Computed values

formula; case; method; remark; oxygen-17 quadrupolar coupling C_Q [MHz]
indium zinc oxide (amorphous, 1 In per 5 Zn); "O atom (bonded to 1 In and 3 Zn; 3.86 Å from the defect) at interstitial H (charge -1; as H on metal; nearest metals Zn at 1.7 Å, Zn at 1.9 Å, Zn at 2.3 Å, Zn at 2.6 Å and Zn at 3.1 Å)"; HSE06 on r2SCAN geometries; "such values missed their lab check; a learned potential made the glass; usually not the lowest form at this charge"; -2.13
amorphous In-Ga-Zn oxide (In:Ga:Zn = 5:1:3); O atom (bonded to 2 In, 1 Ga and 1 Zn at 1.98 to 2.29 Å), defect-free, quenched sample 3; LAK on r2SCAN geometries; "such values missed their lab check; a learned potential made the glass"; 2.38
indium zinc oxide (amorphous, 5 In per 1 Zn); "O atom (bonded to 4 In; 3.45 Å from the defect) at an O vacancy holding two H (charge +2; as one H on metal and a hydroxyl; the missing O was bonded to 3 In; nearest metals In at 2.1 Å, In at 2.1 Å, In at 2.3 Å, In at 3.4 Å and In at 3.6 Å)"; LAK on r2SCAN geometries; "such values missed their lab check; a learned potential made the glass; includes a lasting rearrangement of the glass"; 1.89
indium zinc oxide (amorphous, 1 In per 3 Zn); "O atom (bonded to 1 In and 3 Zn; 2.45 Å from the defect) at interstitial H (charge -1; as H on metal; nearest metals Zn at 1.7 Å, Zn at 1.7 Å, Zn at 2.5 Å, Zn at 2.7 Å and Zn at 2.8 Å)"; LAK on r2SCAN geometries; "such values missed their lab check; a learned potential made the glass; usually not the lowest form at this charge; the sign means little, as η is near 1"; 2.67